DFT results

Task: estimate the transition-state theory on optB88-vdW//r2SCAN+rVV10 (no better than guessing on published processes) result for the initial uptake of SiH2I2 with no inhibitor on 2×1 reconstruction of Si(100) saturated with one H per dimer atom, compared against amorphous SiO2 carrying 4.1 OH per nm² (precursor at 10 Pa) (remark: r2SCAN+rVV10 missed its lab check on sticking probabilities; first steps on ideal surfaces, not a film's selectivity; one patch of a glass that a learned potential made; the limits are for a further step that takes 1 s or no time; the slab has a lower form; this approach missed its lab check on selectivity; uptake on H-terminated Si is rough).
Answer: log10 relative uptake rate (H-terminated Si vs. SiO2, 250 °C, lower limit) -7.6, log10 relative uptake rate (H-terminated Si vs. SiO2, 400 °C, lower limit) -5.7, log10 relative uptake rate (H-terminated Si vs. SiO2, 550 °C, lower limit) -4.4, log10 uptake rate ratio (H-terminated Si/SiO2, 250 °C, upper bound) -5.6, log10 uptake rate ratio (H-terminated Si/SiO2, 400 °C, upper bound) -4.1 and log10 uptake rate ratio (H-terminated Si/SiO2, 550 °C, upper bound) -3.1